First-principles data

1. bare (110) face of tungsten, reaction Hf(NMe2)4 → C8H23HfN4* + H* (by C-H scission; Hf(NMe2)4 = tetrakis(dimethylamido)hafnium) at a full inhibitor layer of 1,2,4-triazole (bound by triazole → C2H3N3*; 2.7 per nm²), surface cell area 1.48 nm²: rev-vdW-DF2//r2SCAN+rVV10 (remark: not checked against measurements) transition-state energy (relative to the separated reactants) -0.87 eV, activation barrier (from the adsorbed state) 0.29 eV, shift of the transition-state energy by the inhibitor (inhibited less uninhibited surface, each at its best site) 2.17 eV, reaction energy (from the separated reactants to the adsorbed products) -1.38 eV
2. a-HfO$_2$ slab with 6.7 surface OH per nm², reaction [C2H3O2]* + Ru(tmm)(CO)3 → [C2H3O2]Ru(tmm)(CO)2* + CO (Ru(tmm)(CO)3 = tricarbonyl(trimethylenemethane)ruthenium) at a full inhibitor layer of acetic acid (bound by AcOH + OH* → C2H3O2* + H2O; 6.7 per nm²), less one molecule per cell,, surface cell area 1.19 nm²: ωB97M-V//r2SCAN+rVV10 (remark: not checked against measurements; an unconfirmed saddle; one patch of a glass that a learned potential made) transition-state energy (relative to the separated reactants) 1.07 eV, activation barrier (from the adsorbed state) 1.63 eV